compound, case, method, Wiberg bond index of the Ga–O bond to the leaving group, IAO charge on the central Ga atom [e], leaving O atom charge (IAO) [e]
second transition structure along the aqueous pathway for H3O⁺-assisted Ga–O scission by HF in Ga2O3 modeled as a GaF2(H2O)-OGa(OH)2(H2O) cluster, "3 further explicit waters, etchant at 1 mol/L, its parts already together, a path on which the metal first binds the new group; at this point: H transfer", ωB97M-V/SMD//B3LYP-D4, 0.33, 1.39, -0.69